Calculated properties

Q: What does r2SCAN+rVV10 give for w-Al<sub>0.500</sub>Ga<sub>0.500</sub>N with a 180° domain wall on (10-10) (zigzag inversion domain boundary (IDB*), single random configuration of 216 sites)?
A: The lattice constant a (of a single domain) is 3.138 Å and the lattice constant c (of a single domain) is 5.083 Å.

Q: What does r2SCAN+rVV10 give for Ca-Zr co-doped wurtzite AlN with 8.33% Ca and 8.33% Zr on the cation sites ((0001) film, -3% biaxial strain, one Al<sub>40</sub>Ca<sub>4</sub>Zr<sub>4</sub>N<sub>48</sub> SQS) (remark: not checked against measurements)?
A: The lattice constant a is 3.110 Å and the lattice constant c is 5.164 Å.